Calculated properties

vdW-DF-C09 run on ordered TiS₀.₅SeTe₀.₅ [Pm] finished: electronic density of states near the Fermi level (within about 0.4 eV) = 0.385 states/eV per atom
r²SCAN run on Ni₄Co₂FeMn [C2/m] finished: electronic density of states near the Fermi level (within about 0.4 eV) = 0.689 states/eV per atom, DOS spin polarization near EF = -52.66 %, largest atomic spin magnetic moment = 3.403 μB